Compound & Space group & System & Functional & Remark & Result \\
\hline
t-ZrO$_{2}$ (112) slab in vacuum (P42/nmc, 8 cation layers) & - & indexed in a 3.6 × 3.6 × 5.2 Å basis, double-sided HF adsorption, 1 per side per 37 Å² cell & r2SCAN+rVV10 & not checked against measurements & parent bulk phase energy with the monoclinic (P21/c) bulk set to zero 60.9 meV per cation \\
ZrAl & Cmcm & antisite disorder, long-range order parameter 0.75, where 1 is ordered and 0 random & DFT (PBEsol) & a cell changed shape, which a film might not allow & rms displacement u$_{rms}$ of atoms from their lattice sites 0.21 angstrom; largest principal strain against the perfect crystal at equal volume (in any cell, uncertain by up to 2 points) 4.5 % \\
amorphous 1:1:2 indium-gallium-zinc oxide & - & In atom (bonded to 6 O; 3.06 Å from the defect) at an O vacancy holding two H (charge 0; as two H on metals; the missing O was bonded to 2 In and 2 Zn; nearest metals Zn at 1.8 Å, In at 2.2 Å, In at 2.4 Å, Zn at 3.0 Å and Ga at 3.4 Å) & LAK on r2SCAN geometries & such values missed their lab check, which had only other elements; a learned potential made the glass & indium-115 quadrupolar coupling C_Q 331 MHz \\
InGaZnO$_{4}$ & P2/m, monoclinic & vacancy–gallium complex (V$_\text{O}$–Ga$_\text{Zn}$), ordered-cation cell, O site, neighbours 2 Ga + 2 Zn, d$_{avg}$ = 1.99 Å, M = 1 μB (q = +2), M = 0 μB (q = +1), metastable at q = +2 & r2SCAN + one-dimensional multiphonon theory with HSE06 coupling & one charge is never the lowest (negative U); the pair isn't bound at some charges; depends on where the coupling is taken; such values missed their lab check badly, and real capture can be far faster & direct multiphonon hole capture cross-section at 300 K, charge state +1 5.9e-20 cm² \\
a-InGaO (In:Ga = 2:1) & - & In atom (bonded to 4 O; to 5 O without the defect; 3.05 Å from the defect) at interstitial H (charge -1; as a hydroxyl; nearest metals Ga at 2.4 Å, In at 2.5 Å, Ga at 2.6 Å, In at 2.6 Å and In at 2.7 Å) & r2SCAN meta-GGA & such values missed their lab check, which had only other elements; a learned potential made the glass; metals trap two of the electrons, and in HSE06 such forms are almost never as stable as charge +1 & indium-115 quadrupolar coupling C_Q -183 MHz; electric field gradient asymmetry parameter 0.77 \\
one added water molecule (whole or as two hydroxyls) in amorphous Ga-Zn oxide (Ga:Zn = 2:1) & - & at a site beside a void where it rests at charge 0 as a whole molecule, with O bonded to Zn at 2.14 Å, Fermi level at the conduction band minimum, against water vapour & DD-PBE0 & a learned potential made the glass; not checked against measurements, and a related check on crystals missed; without dispersion; one site in one model & E$_{f}$ (q = 0) -0.48 eV \\
monoclinic HfO2 & P21/c & Fe on Hf's site, net spin 5 μB at charge -1 and 4 μB at charge -2 & HISS & from an extrapolated curve; such barriers missed their lab check, and real ones can be far lower & classical electron capture barrier at charge -1 from the configuration coordinate diagram 0.73 eV \\
Ga-doped layered hexagonal Al$_{0.67}$Sc$_{0.33}$N (16.7% of cation sites, layers held flat) & - & in-plane lattice fixed to that of wurtzite (0001) at 0% biaxial strain, one Al$_{24}$Sc$_{16}$Ga$_{8}$N$_{48}$ special quasirandom structure & DFT-LDA & not checked against measurements & unit-cell parameter a 3.249 angstrom; cell length c 4.497 angstrom \\